DFT results

[r²SCAN] Rh2CuGe (Fm-3m): density of states within about 0.4 eV of the Fermi level = 0.404 states/eV per atom
[vdW-DF-cx] MgZr3N4 (I4/mmm), (100) surface, 11.3 Å film (remark: doubtful: it includes the strain energy of another functional's geometry): surface energy = 1.81 J/m2
[PET-OMat-S (machine-learned potential)] MoN (P3m1), substitutional Pb on the Mo site, site fraction 1/18: substitution energy = 4.91 eV
[DD-RSH-CAM] GaAl5As3Sb3 (Pmm2), P substituting for Sb (site 3 of 3), 1 in 6: calculated widest gap near the Fermi level = 1.502 eV, calculated gap between filled and empty levels = 1.502 eV
[HSE03+SOC] Ga8P5Sb3 (Pm), neutral P-on-Ga antisite (site 7 of 8), 32-atom cell: calculated widest gap near the Fermi level = 0.650 eV, calculated gap between filled and empty levels = 0.650 eV
[HISS] SrLa5Au6 (Cmmm), (010) face, thickness t = 7.9 Å: calculated band gap = 0.00 eV
[r²SCAN] CoPdP (P4/nmm): volume = 12.4 Å³/atom
[GGA-PBEsol] YGeS (P4/nmm), (101) surface, 10.3 Å film (remark: doubtful): density of states within about 0.2 eV of the Fermi level = 0.201 states/eV per atom
[r²SCAN] InAuZrTe3 (P2_1/m), (010) face, thickness t = 8.1 Å: electron affinity = 4.36 eV
[GGA-PBEsol] Sc2Co2Si (C2/m), neutral Si vacancy, 35-atom cell: density of states within about 0.4 eV of the Fermi level = 0.951 states/eV per atom
[r²SCAN] Ni4S, thin film exposing the (001) face, approx. thickness 10 Å, Pd instead of the outermost Ni: density of states within about 0.2 eV of the Fermi level = 0.757 states/eV per atom
[LDA] InGaAl4As6 (Pm), substitutional Zn on the Al site (site 2 of 4), site fraction 1/16: calculated widest gap near the Fermi level = 0.851 eV, calculated gap between filled and empty levels = 0.000 eV
[SCAN+rVV10] In2AlAs2Sb (I-4m2), (100) surface, 10.8 Å film: calculated band gap = 0.66 eV
[GGA-PBEsol] VFe2Pt3, thin film exposing the (110) face, approximately 8 Å in thickness, {110}-oriented in the parent tetragonal frame, manganese in place of the outermost iron (remark: doubtful): work function = 4.78 eV
[PET-OMat-S (machine-learned potential)] In2Ga2P3Sb (Cm): volume = 25.9 Å³/atom
[r²SCAN] SrPO3F (P2_1/c), (001) face, thickness t = 3.4 Å: surface energy = 0.37 J/m2